- indium gallium oxide (amorphous, 1 In per 2 Ga), Ga atom (bonded to 4 O; 3.67 Å from the defect) at an O vacancy holding one H (charge -1; as H on metal; the missing O was bonded to 4 In; nearest metals In at 2.0 Å, In at 2.1 Å, In at 2.2 Å, In at 2.8 Å and Ga at 3.3 Å): DFT-r2SCAN (remark: not checked against measurements; a learned potential made the glass; metals trap two of the electrons, and in HSE06 such forms are almost never as stable as charge +1; without the cell's charged background, about 0.2 eV higher per unit of positive charge; with the core hole its sign may differ) initial-state Ga 1s core-level binding energy shift relative to the Ga average in the defect-free film -0.25 eV, Ga 1s binding energy shift without final-state effects, relative to the same atom in the absence of the defect -0.17 eV
- reconstruction of the F-bearing fluorinated (10-10) face of hexagonal wurtzite ZnO, after HF adsorption (1.5 molecules nm⁻²), 1.34 nm² cell: r2SCAN+rVV10 (remark: a rebuilt layer, which a real surface needn't reach) mean net atomic charge (Bader) before modification, surface Zn that gains 1 added F neighbours 1.32 e, ⟨q$_{Bader}$⟩ after modification, surface Zn coordinated by 1 added F 1.41 e, ⟨d⟩ before modification (intact back bonds to F and O, surface Zn receiving 1 added F) 1.968 Å, post-modification mean length of intact back-bonds to F and O at surface Zn sites with 1 added F 2.008 Å
- wurtzite AlN with In on 16.7% of the cation sites, (0001) film at 0% biaxial strain, one quasi-random Al40In8N48 cell: r2SCAN+rVV10 Bader charge of Al (average) 2.50 e, Bader charge of In (average) 1.55 e, Bader charge of N (average) -2.34 e
- Si3≡C• dangling bond near the Al$_2$O$_3$/4H-SiC(0001) interface, 1.0 Å into the 4H-SiC from interface 2, the C face, (000-1), of 4H-SiC against Al2O3, total charge 0, reaction: C-H → bare C + H in a nearby bond: RPBE + transition-state theory with a kT/h prefactor (remark: one path at one site in one model; the products have a lower arrangement; the same calculation in HSE06 missed its lab check) log10 of the ZPE-corrected reverse rate constant in s⁻¹ at 125 °C -1.2, log10 of the ZPE-corrected reverse rate constant in s⁻¹ at 400 °C 4.8
- (001)-oriented polar orthorhombic Hf$_{0.5}$Zr$_{0.5}$O$_2$ (space group Pca2_1) between short-circuited (110)-oriented molybdenum electrodes, 8 cation planes thick, ordered alloy, bcc Mo strained to fit the film, abrupt single-domain model, polarization counted from cubic fluorite, with Nb in place of all the outermost cations and 1/2 O added for each outermost cation at its top interface, at the top electrode: PBEsol with a finer k-mesh on r2SCAN+rVV10 geometries (remark: the same calculation in r2SCAN+rVV10 missed its lab check; includes any change in the interface's bonding) change in electron barrier height on polarisation reversal (pointing away from the electrode minus towards it) 0.40 eV
- diamond (C), Ga$_\text{C}$ defect, in its lowest form at each charge: DFT-HSE06 relaxation volume in charge state +1 with the Fermi level at the valence band maximum 10.7 Å^3, trace of the relaxation volume tensor for q = +1, E$_F$ at the CBM 11.6 Å^3, biaxial strain coefficient of the formation energy ((001) plane, tensile strain positive) in charge state +1, Fermi energy at the valence-band maximum -553 meV/%, strain derivative of the defect formation energy for uniaxial stress along [110] (tensile strain positive), charge state +1, E$_F$ at the VBM, minimum over defect orientations -308 meV/%, upper limit over orientations of the formation energy vs. tensile strain slope, uniaxial stress along [110], charge +1, Fermi energy at the valence band edge -240 meV/%
- reaction MnH⁺(g) → Mn(g) + H⁺(g): ωB97M-V//ωB97X-D3(BJ) (remark: not checked against measurements) E$_{diss}$ at 0 K 7.92 eV
- the gas-phase ligand exchange BCl3 + Al(N(CH3)2)3 → BCl2N(CH3)2 + Al(N(CH3)2)2Cl: PW6B95-D3(BJ)//ωB97X-D3(BJ) (remark: not checked against measurements) ΔH$_r$(T = 298 K) -148.7 kJ mol⁻¹